When orthorhombic Ag2 Al1 Hf2 Sc1 Se8(010) surface in P2221, no. 17 is calculated with DFT (r2SCAN), the E_surf is 0.47 J m-2.